Calculated properties

TaSn (P-6m2) | PET-OMAD-S (machine-learned potential) | atomic volume 27.8 Å³/atom
InGaSSe, isolated sheet | HSE06@PBE | calculated band gap 2.81 eV